Computed values

GeSb2S2Te2 (R3m), +2.4% shear strain between [11-20] and [0001] by rVV10 (remark: without LO-TO splitting) => highest phonon wavenumber at q = 0 (without LO–TO splitting) 232 1/cm
Ba3SrZn2Bi2Sb2 (Pm) by HSE => isotropic shear modulus μ (Hill approximation) 16.18 GPa, modulus of elasticity (Hill average) 41.46 GPa, VRH Poisson's ratio 0.281, longitudinal wave speed c_L in a polycrystal 3.002 km/s, S-wave velocity of the polycrystalline material 1.657 km/s, elastic Debye temperature θ_D 165.9 K
CdSiBi2 (I-42d), -1% uniaxial strain along [100] by GGA-PBEsol (remark: without LO-TO splitting) => highest phonon wavenumber at q = 0 (without LO–TO splitting) 297 1/cm
La4O (Pm-3m) by GGA-PBEsol => cell volume per atom 27 Å³/atom
Ge3P4 (Fd-3m) by GGA-PBEsol => density of states within about 0.4 eV of the Fermi energy 0.485 states/eV per atom
Si2GeSn (P3m1), at 0.5 GPa by r²SCAN => ΔV/V -0.685 %
La4Ga4O4Se3S5 (Pm) by HSE12s+SOC (remark: doubtful) => hole effective mass (harmonic mean over directions) 0.555 m₀
RbGaGeBr6 (P312) by MS0 => electron band mass 1.00 m₀
Hf2SnS4Se2 (P-3m1) by DD-r²SCANH => calculated energy gap 1.5 eV
CaFe2O4-type strontium indate, -1% biaxial strain in the (010) plane by HSE => calculated E_g^dir 3.588 eV; vs experiment: unstrained SrIn2O4 (tunnel structure, Pnma): band gap = 3.6 eV
SnSi2Ge2 (Cm), at 0.5 GPa by PET-OMAD-S (machine-learned potential) (remark: without LO-TO splitting) => highest phonon wavenumber at q = 0 (without LO–TO splitting) 391 1/cm
ScTiP2 (I41/amd) by PET-OMAD-S (machine-learned potential) => lowest zone-center optical phonon frequency (negative if imaginary) 142.6 1/cm
CsTlIn2Cl4 (P2/m) by GGA-PBEsol => elastic Debye temperature θ_D 126.1 K
MgPd2Ag (P4/mmm), on the lattice of MgPd2Zn by GGA-PBEsol => density of states within about 0.2 eV of the Fermi energy 0.247 states/eV per atom, mean Fermi speed 9.966 10⁵ m/s, isotropically averaged Drude plasma energy 6.728 eV, basal-plane Drude plasma energy ħω_p 6.609 eV, c-axis unscreened plasma energy 6.960 eV, directionally averaged resistivity–mean free path product 11.21 10⁻¹⁶ Ω m²
Ti3S3Se2Te (R3), +1.2% uniaxial strain along [0001] by r²SCAN+D3(BJ) => a-axis lattice constant 6.059 angstrom, c lattice constant 18.45 angstrom, mass density 4.462 g/cc, average distance from each atom to its closest neighbor 2.475 angstrom, shortest Ti–neighbor distance in the first coordination shell 2.395 angstrom, largest Ti–ligand distance in the first coordination shell 2.772 angstrom
Sc4AgZn (P4/mmm) by GGA-PBEsol => electron-phonon resistivity at 300 K 105 μΩ cm